{"formula": "FePt4", "sg": "C2", "xc": "DFT-r2SCAN", "mean Bader charge (Fe) [e]": 0.99, "mean Bader charge (Pt) [e]": -0.25}
{"formula": "monoclinic intermetallic La2RhGa3", "sg": "Cm", "xc": "DFT-r2SCAN", "mean Bader charge (La) [e]": 1.39, "mean Bader charge (Rh) [e]": -1.29, "mean Bader charge (Ga) [e]": -0.50}
{"formula": "rhombohedral Gd3CmZr4O14", "sg": "R-3m", "xc": "DFT-r2SCAN", "mean Bader charge (Gd) [e]": 2.21, "mean Bader charge (Cm) [e]": 2.16, "mean Bader charge (Zr) [e]": 2.68, "mean Bader charge (O) [e]": -1.39}
{"formula": "triclinic C13H9F2NO", "sg": "P-1", "xc": "r²SCAN+rVV10", "mean Bader charge (C) [e]": 0.21, "mean Bader charge (H) [e]": 0.14, "mean Bader charge (O) [e]": -1.24, "mean Bader charge (N) [e]": -1.32, "mean Bader charge (F) [e]": -0.69}
{"formula": "orthorhombic Mg4Se3S", "sg": "Pmn21", "xc": "r²SCAN+rVV10", "mean Bader charge (Mg) [e]": 1.66, "mean Bader charge (Se) [e]": -1.65, "mean Bader charge (S) [e]": -1.69}
{"formula": "monoclinic intermetallic Ag3Zn6Ga2", "sg": "C2/m", "xc": "DFT-r2SCAN", "mean Bader charge (Ag) [e]": -0.17, "mean Bader charge (Zn) [e]": 0.08, "mean Bader charge (Ga) [e]": 0.00}
{"formula": "tetragonal scandium manganese copper carbide (Sc2MnCuC)", "sg": "P4/mmm", "xc": "DFT-r2SCAN", "mean Bader charge (Sc) [e]": 1.60, "mean Bader charge (Mn) [e]": 0.32, "mean Bader charge (Cu) [e]": -1.46, "mean Bader charge (C) [e]": -2.06}
{"formula": "tetragonal intermetallic La5MgZn4", "sg": "P4/mmm", "xc": "DFT-r2SCAN", "mean Bader charge (La) [e]": 1.02, "mean Bader charge (Mg) [e]": -0.46, "mean Bader charge (Zn) [e]": -1.16}
{"formula": "orthorhombic strontium calcium copper telluride (SrCaCuTe3)", "sg": "Cmcm", "xc": "r²SCAN+rVV10", "mean Bader charge (Sr) [e]": 1.49, "mean Bader charge (Ca) [e]": 1.44, "mean Bader charge (Cu) [e]": 0.17, "mean Bader charge (Te) [e]": -1.03}
{"formula": "rhombohedral intermetallic Mg12Ga6Al", "sg": "R-3", "xc": "DFT-r2SCAN", "mean Bader charge (Mg) [e]": 1.35, "mean Bader charge (Ga) [e]": -2.02, "mean Bader charge (Al) [e]": -4.01}
{"formula": "orthorhombic intermetallic YAg3", "sg": "Pmmn", "xc": "DFT-r2SCAN", "mean Bader charge (Y) [e]": 1.72, "mean Bader charge (Ag) [e]": -0.57}
{"formula": "monoclinic yttrium tantalum aluminum nitride (Y2Ta4Al3N3)", "sg": "C2/c", "xc": "DFT-r2SCAN", "mean Bader charge (Y) [e]": 1.59, "mean Bader charge (Ta) [e]": 0.87, "mean Bader charge (Al) [e]": -0.39, "mean Bader charge (N) [e]": -1.83}
{"formula": "monoclinic manganese iron oxide (Mn4FeO8)", "sg": "C2/m", "xc": "r²SCAN+U", "mean Bader charge (Mn) [e]": 1.84, "mean Bader charge (Fe) [e]": 1.87, "mean Bader charge (O) [e]": -1.16}
{"formula": "Sb2TeSe2", "sg": "R3m", "xc": "r²SCAN+rVV10", "mean Bader charge (Sb) [e]": 0.85, "mean Bader charge (Te) [e]": -0.30, "mean Bader charge (Se) [e]": -0.70}
{"formula": "C10H10ClNO", "sg": "P21", "xc": "r²SCAN+rVV10", "mean Bader charge (C) [e]": 0.18, "mean Bader charge (H) [e]": 0.15, "mean Bader charge (O) [e]": -1.21, "mean Bader charge (N) [e]": -1.31, "mean Bader charge (Cl) [e]": -0.77}
{"formula": "monoclinic Eu5O4(SeO3)2I3", "sg": "C2/m", "xc": "DFT-r2SCAN", "mean Bader charge (Eu) [e]": 2.04, "mean Bader charge (Se) [e]": 2.07, "mean Bader charge (I) [e]": -0.57, "mean Bader charge (O) [e]": -1.26}
{"formula": "tetragonal intermetallic CaAu2Ga6", "sg": "P4/mmm", "xc": "DFT-r2SCAN", "mean Bader charge (Ca) [e]": 1.47, "mean Bader charge (Au) [e]": -1.04, "mean Bader charge (Ga) [e]": 0.10}
{"formula": "trigonal cesium bismuth protactinium oxide (Cs3BiPa2O9)", "sg": "P-3m1", "xc": "DFT-r2SCAN", "mean Bader charge (Cs) [e]": 0.83, "mean Bader charge (Bi) [e]": 2.50, "mean Bader charge (Pa) [e]": 2.95, "mean Bader charge (O) [e]": -1.21}
{"formula": "La5Ir2Pt", "sg": "Cmcm", "xc": "DFT-r2SCAN", "mean Bader charge (La) [e]": 1.22, "mean Bader charge (Ir) [e]": -2.10, "mean Bader charge (Pt) [e]": -1.93}
{"formula": "cotunnite-type PbBr2", "xc": "r²SCAN+rVV10", "mean Bader charge (Pb) [e]": 1.24, "mean Bader charge (Br) [e]": -0.62}
{"formula": "tetragonal intermetallic Sm9Ga4", "sg": "I4/m", "xc": "DFT-r2SCAN", "mean Bader charge (Sm) [e]": 0.88, "mean Bader charge (Ga) [e]": -1.92}
{"formula": "monoclinic intermetallic FeNi2", "sg": "C2/m", "xc": "DFT-r2SCAN", "mean Bader charge (Fe) [e]": 0.38, "mean Bader charge (Ni) [e]": -0.19}
{"formula": "Rb2PbZn2Se4", "sg": "C2/m", "xc": "r²SCAN+rVV10", "mean Bader charge (Rb) [e]": 0.80, "mean Bader charge (Pb) [e]": 0.95, "mean Bader charge (Zn) [e]": 0.78, "mean Bader charge (Se) [e]": -1.03}
{"formula": "monoclinic cesium potassium manganese iodide (CsKMnI4)", "sg": "P21/m", "xc": "r²SCAN+U+rVV10", "mean Bader charge (Cs) [e]": 0.84, "mean Bader charge (K) [e]": 0.84, "mean Bader charge (Mn) [e]": 1.14, "mean Bader charge (I) [e]": -0.70}
{"formula": "orthorhombic PbCrO(BO3)", "sg": "Pnma", "xc": "r²SCAN+U", "mean Bader charge (Pb) [e]": 1.37, "mean Bader charge (Cr) [e]": 1.90, "mean Bader charge (B) [e]": 2.40, "mean Bader charge (O) [e]": -1.42}
{"formula": "triclinic C11H13ClN2O5S", "sg": "P-1", "xc": "r²SCAN+rVV10", "mean Bader charge (C) [e]": 0.17, "mean Bader charge (H) [e]": 0.08, "mean Bader charge (O) [e]": -0.97, "mean Bader charge (N) [e]": -0.48, "mean Bader charge (S) [e]": 3.17, "mean Bader charge (Cl) [e]": -0.31}
{"formula": "orthorhombic Rh5Si2B", "sg": "Pbam", "xc": "DFT-r2SCAN", "mean Bader charge (Rh) [e]": -0.40, "mean Bader charge (Si) [e]": 0.91, "mean Bader charge (B) [e]": 0.18}
{"formula": "K2Y2ZrS6", "sg": "C2/m", "xc": "r²SCAN+rVV10", "mean Bader charge (K) [e]": 0.82, "mean Bader charge (Y) [e]": 2.02, "mean Bader charge (Zr) [e]": 2.24, "mean Bader charge (S) [e]": -1.32}
{"formula": "hexagonal intermetallic Hf6ZnGa2", "sg": "P-62m", "xc": "DFT-r2SCAN", "mean Bader charge (Hf) [e]": 0.82, "mean Bader charge (Zn) [e]": -1.75, "mean Bader charge (Ga) [e]": -1.58}
{"formula": "tetragonal intermetallic HfRhPdZn", "sg": "I-4m2", "xc": "DFT-r2SCAN", "mean Bader charge (Hf) [e]": 1.74, "mean Bader charge (Rh) [e]": -1.02, "mean Bader charge (Pd) [e]": -0.88, "mean Bader charge (Zn) [e]": 0.16}
{"formula": "Engel's salt (KMgH9C2O10)", "xc": "DFT-r2SCAN", "mean Bader charge (K) [e]": 0.90, "mean Bader charge (Mg) [e]": 1.78, "mean Bader charge (H) [e]": 0.64, "mean Bader charge (C) [e]": 2.36, "mean Bader charge (O) [e]": -1.31}
{"formula": "BaPt3Ge2", "sg": "C2/m", "xc": "DFT-r2SCAN", "mean Bader charge (Ba) [e]": 1.30, "mean Bader charge (Pt) [e]": -0.67, "mean Bader charge (Ge) [e]": 0.36}